First-principles data

Formula	Symmetry	System	Method	Result
Rb$_2$TeO$_2$F$_4$	I4/m, No. 87	-2.25% uniaxial strain along [100], other dimensions held	hybrid DFT (HSE06)	average nearest-neighbor distance 2.121 Å; minimum first-shell coordination distance d$_{min}$ of Te 1.801 Å; distance from Te to its farthest first-shell neighbor 1.932 Å
AlGaN$_2$	P3m1, No. 156	+2.4% uniaxial strain along [11-20], other dimensions held	hybrid DFT (HSE06)	average nearest-neighbor distance 1.914 Å; minimum first-shell coordination distance d$_{min}$ of Ga 1.936 Å; distance from Ga to its farthest first-shell neighbor 1.966 Å
delafossite copper gallium oxide	R$\bar{3}$m, No. 166	+2.25% shear strain between [1-100] and [0001]	hybrid DFT (HSE06)	average nearest-neighbor distance 1.893 Å; minimum first-shell coordination distance d$_{min}$ of Cu 1.859 Å; distance from Cu to its farthest first-shell neighbor 1.859 Å
Ag$_5$FCl$_4$	I4/mmm, No. 139	on the lattice of Ag5FBr4	DFT (r2SCAN)	average nearest-neighbor distance 2.636 Å; mean distance d$_{avg}$ of the 5 nearest atoms from the Cl site 2.785 Å
CoAu$_2$Pd	P4/mmm, No. 123	-	DFT (PBEsol)	average nearest-neighbor distance 2.691 Å; a 2.797 Å; c-axis length 7.554 Å; mean distance d$_{avg}$ of the 12 nearest atoms from the Au site 2.756 Å
Nb$_4$CrMoB$_4$	P4/m, No. 83	on the lattice of Nb4CrCuB4	DFT (r2SCAN)	average nearest-neighbor distance 2.164 Å; mean distance d$_{avg}$ of the 12 nearest atoms from the Mo site 2.629 Å
Pb$_4$Nb$_2$O$_9$	P6$_3$/m, No. 176	on the lattice of Ba4Nb2O9	hybrid DFT (HSE06)	average nearest-neighbor distance 2.137 Å; average distance from the Pb site to the atoms in its nearest-neighbour shell 2.806 Å
CB$_4$Cl$_6$O	R3m, No. 160	+4.5% shear strain between [0001] and [11-20]	HSE06+D3	average nearest-neighbor distance 1.613 Å; minimum first-shell coordination distance d$_{min}$ of O 1.132 Å; distance from O to its farthest first-shell neighbor 1.132 Å
FeAg$_2$CuO$_4$	P2/m, No. 10	+4.5% shear strain between [010] and [001]	DFT (PBEsol)	average nearest-neighbor distance 1.937 Å; minimum first-shell coordination distance d$_{min}$ of O 1.867 Å; distance from O to its farthest first-shell neighbor 2.144 Å
SrNiCoSn$_2$	P4/nmm, No. 129	+1% biaxial strain in the (001) plane, other dimensions held	DFT (r2SCAN)	average nearest-neighbor distance 2.729 Å; minimum first-shell coordination distance d$_{min}$ of Ni 2.585 Å; distance from Ni to its farthest first-shell neighbor 2.585 Å
YAlO3	Pnma	+1% biaxial strain in the (001) plane, other dimensions held	hybrid DFT (HSE06)	average nearest-neighbor distance 1.982 Å; minimum first-shell coordination distance d$_{min}$ of Al 1.913 Å; distance from Al to its farthest first-shell neighbor 1.939 Å
Ca$_5$B$_3$O$_9$F	Cm, No. 8	+4.5% shear strain between [100] and [010]	DFT (r2SCAN)	average nearest-neighbor distance 1.688 Å; minimum first-shell coordination distance d$_{min}$ of F 2.349 Å; distance from F to its farthest first-shell neighbor 2.457 Å